First-principles data

monoclinic Sn₂GeSe₆ [#12], 2D sheet, 1L
functional: HSE06+D3(BJ)
ionisation energy: 6.34 eV

C, substitutional phosphorus in a sheet, 1/32 substitution
functional: DFT-PBE
ionisation energy: 4.36 eV

tetragonal SnSiO₄ (100) surface [#113], d_slab = 4.5 Å
functional: HSE06@PBE
ionisation energy: 9.30 eV

GeSi3 [R3m], (11-20) surface, 11.6 Å film, hydrogen-capped
functional: DFT-PBE
ionisation energy: 4.60 eV

orthorhombic MoSeTe [#31], 2D sheet, layer count 2
functional: DFT (r2SCAN)
remark: doubtful
ionisation energy: 5.09 eV

monoclinic WZnO₄ [#15], 2D sheet, layer count 3
functional: vdW-DF-cx
ionisation energy: 7.67 eV

monoclinic ZrHf₃Se₈ [#12], 2D sheet, 1L
functional: optB88-vdW
ionisation energy: 5.92 eV

rhombohedral CdHgSeTe (11-20) surface [#160], d_slab = 4.6 Å
functional: PBE+D3
ionisation energy: 5.30 eV

rhombohedral SnPS₃ [#148], 2D sheet, layer count 2
functional: SCAN
ionisation energy: 5.94 eV

InGaSeTe [R3m], sheet, 2 layers
functional: PBE+D3
remark: doubtful
ionisation energy: 4.80 eV

monoclinic BaTeO₃ (001) surface [#11], d_slab = 13.5 Å
functional: SCAN
ionisation energy: 5.33 eV

YPaO4 [I41/amd], (110) surface, 5.7 Å film
functional: DFT (r2SCAN)
ionisation energy: 4.78 eV

Pb2SSe [R-3m], (10-10) surface, 6.1 Å film
functional: DFT (LDA)
ionisation energy: 4.58 eV

rhombohedral Al₂PSb (11-20) surface [#160], d_slab = 8.2 Å
functional: WC
ionisation energy: 5.04 eV

3R-InSe, 2D sheet, 1L
functional: rev-vdW-DF2
ionisation energy: 6.18 eV

orthorhombic SnCd₂O₄ (010) surface, d_slab = 5.0 Å
functional: DFT-PBE
ionisation energy: 5.61 eV

quartz-type GeO₂ (0001) surface, d_slab = 7.6 Å
functional: DFT-PBEsol
ionisation energy: 8.24 eV

AlN (11-20) surface, d_slab = 9.4 Å
functional: DFT-PBE
ionisation energy: 5.82 eV
observed: AlN (P63mc): ionisation energy 9.5 eV (air-exposed epitaxial film, unchanged after sputter and anneal, synchrotron ARUPS)

monoclinic Ga₃InAs₃Sb (010) surface [#8], d_slab = 10.4 Å
functional: DFT (r2SCAN)
ionisation energy: 5.04 eV

rhombohedral B₂NP (11-20) surface [#160], d_slab = 5.8 Å
functional: optB88-vdW
ionisation energy: 5.59 eV

wurtzite AlAs [P63mc], (10-10) surface, 3.5 Å film
functional: DFT-PBE
ionisation energy: 5.62 eV
observed: AlAs (F-43m): ionisation energy 6 eV

Al₂TeSe, 2D sheet
functional: PBE+D3(BJ)
remark: doubtful
ionisation energy: 5.16 eV

K2PtCl6-type TiRb₂Cl₆ (111) surface, d_slab = 11.4 Å
functional: DFT-PBEsol
ionisation energy: 6.66 eV

KMgNiO6I [P312], (11-20) surface, 5.2 Å film
functional: DFT-PBEsol
ionisation energy: 5.91 eV